Simulation summary

formula; case; functional; remark; C_Q (e²qQ/h) of ¹⁷O [MHz]
amorphous indium zinc oxide with an atomic In:Zn ratio of 5:1; "O atom (bonded to 4 In; 3.15 Å from the defect) (the lower in coupling of 2 such) at an O vacancy (charge 0; the missing O was bonded to 3 In and 1 Zn; nearest metals In at 2.1 Å, Zn at 2.1 Å, In at 2.1 Å, In at 2.4 Å and In at 3.8 Å)"; HSE06 on r²SCAN geometries; "such values missed their lab check; a learned potential made the glass; it may ionize in a larger cell"; -2.55
amorphous gallium zinc oxide with an atomic Ga:Zn ratio of 2:1; "O atom (bonded to 2 Ga and 1 Zn; 2.95 Å from the defect) at an O vacancy (charge +2; the missing O was bonded to 2 Ga and 1 Zn; nearest metals Zn at 2.6 Å, Zn at 3.0 Å, Ga at 3.1 Å, Ga at 3.2 Å and Ga at 3.6 Å)"; LAK on r²SCAN geometries; "such values missed their lab check; a learned potential made the glass"; -5.67
a-In–Ga–Zn–O with cation ratio In:Ga:Zn = 2:1:2; "O atom (bonded to 2 In, 1 Ga and 1 Zn; 3.25 Å from the defect) at interstitial H (charge -1; as a hydroxyl; nearest metals Zn at 2.4 Å, Zn at 2.5 Å, In at 2.7 Å, In at 2.9 Å and In at 3.0 Å)"; LAK on r²SCAN geometries; "such values missed their lab check; a learned potential made the glass; it may ionize in a larger cell; metals trap two of the electrons, and in HSE06 such forms are almost never as stable as charge +1; includes a lasting rearrangement of the glass; the sign means little, as η is near 1"; 1.78
a-In–Ga–Zn–O with cation ratio In:Ga:Zn = 1:3:6; "O atom (bonded to 1 In, 1 Ga and 2 Zn; 3.55 Å from the defect) at interstitial H (charge +1; as a hydroxyl; nearest metals Zn at 2.2 Å, Zn at 2.4 Å, Ga at 2.4 Å, In at 2.7 Å and Zn at 2.8 Å)"; HSE06 on r²SCAN geometries; "such values missed their lab check; a learned potential made the glass; the sign means little, as η is near 1"; 4.49